{"formula": "amorphous indium-zinc oxide (1:2 In:Zn)", "case": "H atom (neighbours Zn at 1.71 Å (which has 3 O), In at 2.04 Å (4 O), In at 2.13 Å (5 O); nearest O at 2.66 and 2.67 Å) at an O vacancy holding one H (charge -1; as H on metal; the missing O was bonded to 3 In and 2 Zn; nearest metals In at 1.8 Å, Zn at 2.1 Å, In at 2.3 Å, In at 2.8 Å and Zn at 2.9 Å)", "xc": "LAK on r²SCAN geometries", "remark": "such values missed their lab check, which had only other elements; a learned potential made the glass; it may ionize in a larger cell; metals trap two of the electrons, and in HSE06 such forms are almost never as stable as charge +1; the sign means little, as η is near 1", "quadrupole coupling C_Q of ²H [MHz]": 0.043, "field-gradient asymmetry η": 0.93}